[r²SCAN] SrBe9O10 (space group P3): E_f = -2.85 eV per atom